| Crystal | Space group | Functional | Result |
|---|---|---|---|
| Cr2AlC | R-3m | r2SCAN | interband ε2 (3 eV) 15; interband ε2 (5 eV) 13 |
| Mg2AgIn | P4/mmm | r2SCAN | interband ε2 (0.5 eV) 89; interband ε2 (0.75 eV) 55; interband ε2 (1 eV) 35; interband ε2 (1.25 eV) 25; interband ε2 (1.5 eV) 22; interband ε2 (2 eV) 19 |
| Hf5SnSb2 | No. 140 | r2SCAN | interband ε2 (0.5 eV) 68; interband ε2 (0.75 eV) 37; interband ε2 (1 eV) 36; interband ε2 (1.25 eV) 31; interband ε2 (1.5 eV) 21; interband ε2 (2 eV) 17 |
| WFe2Ni2 | C2/m | r2SCAN | interband ε2 (3 eV) 26; interband ε2 (5 eV) 9.6 |
| SrPt2Sn2 | No. 11 | r2SCAN | interband ε2 (3 eV) 5.8; interband ε2 (5 eV) 6.5 |
| Sc2MnPd | No. 123 | r2SCAN | interband ε2 (3 eV) 7.2; interband ε2 (5 eV) 8.7 |
| ScPt2Cu | No. 47 | r2SCAN | interband ε2 (3 eV) 14; interband ε2 (5 eV) 11 |
| MgRhPt2 | No. 65 | r2SCAN | interband ε2 (0.5 eV) 85; interband ε2 (0.75 eV) 51; interband ε2 (1 eV) 43; interband ε2 (1.25 eV) 30; interband ε2 (1.5 eV) 23; interband ε2 (2 eV) 16 |
| Na4Si23 | Pm-3n | r2SCAN | interband ε2 (3 eV) 12; interband ε2 (5 eV) 16 |
| La4CuGe8 | No. 25 | r2SCAN | interband ε2 (3 eV) 12; interband ε2 (5 eV) 9.6 |
| Nb3CP | No. 63 | r2SCAN | interband ε2 (0.5 eV) 87; interband ε2 (0.75 eV) 54; interband ε2 (1 eV) 44; interband ε2 (1.25 eV) 34; interband ε2 (1.5 eV) 23; interband ε2 (2 eV) 20 |
| Mg7Ag2 | No. 164 | r2SCAN | interband ε2 (0.5 eV) 65; interband ε2 (0.75 eV) 41; interband ε2 (1 eV) 64; interband ε2 (1.25 eV) 69; interband ε2 (1.5 eV) 43; interband ε2 (2 eV) 16 |
| SrRh2Zn2B | No. 123 | r2SCAN | interband ε2 (3 eV) 11; interband ε2 (5 eV) 4.6 |
| BaAg2In2 | No. 139 | r2SCAN | interband ε2 (3 eV) 4.7; interband ε2 (5 eV) 4.6 |
| Ca8Pt2In | No. 12 | r2SCAN | interband ε2 (3 eV) 4.4; interband ε2 (5 eV) 4.4 |
| Ta2MoZn | P4/mmm | r2SCAN | interband ε2 (0.5 eV) 45; interband ε2 (0.75 eV) 37; interband ε2 (1 eV) 38; interband ε2 (1.25 eV) 35; interband ε2 (1.5 eV) 34; interband ε2 (2 eV) 29 |
| BaRhIrCu | R3m | r2SCAN | interband ε2 (0.5 eV) 36; interband ε2 (0.75 eV) 16; interband ε2 (1 eV) 15; interband ε2 (1.25 eV) 15; interband ε2 (1.5 eV) 16; interband ε2 (2 eV) 17 |
| ordered Ba0.5Sr0.5In3 | No. 25 | r2SCAN | interband ε2 (3 eV) 15; interband ε2 (5 eV) 3.1 |
| ScFePt6 | No. 123 | r2SCAN | interband ε2 (3 eV) 20; interband ε2 (5 eV) 8.8 |
| EuZrSe3 | No. 62 | r2SCAN | interband ε2 (0.5 eV) 7.2; interband ε2 (0.75 eV) 3.5; interband ε2 (1 eV) 3.9; interband ε2 (1.25 eV) 1.6; interband ε2 (1.5 eV) 2.9; interband ε2 (2 eV) 3.2 |
| SnSb11 | No. 156 | r2SCAN+rVV10 | interband ε2 (3 eV) 12; interband ε2 (5 eV) 4.9 |
| NbVWRu | No. 216 | r2SCAN | interband ε2 (3 eV) 25; interband ε2 (5 eV) 16 |
| V3FeRu4 | R-3m | r2SCAN | interband ε2 (0.5 eV) 76; interband ε2 (0.75 eV) 47; interband ε2 (1 eV) 41; interband ε2 (1.25 eV) 47; interband ε2 (1.5 eV) 48; interband ε2 (2 eV) 36 |
| Pt2Cu2Zn7 | No. 44 | r2SCAN | interband ε2 (3 eV) 12; interband ε2 (5 eV) 6.2 |